First-principles data

[DFT-r2SCAN] Ag2Al2Se2TeS (P1), under 6 GPa: maximum distance from S to its first-shell neighbors = 2.495 Å, volume change = -9.566 %
[DFT-r2SCAN] CsHS (P21/m), -0.5% isotropic strain within the (010) plane: maximum distance from S to its first-shell neighbors = 1.344 Å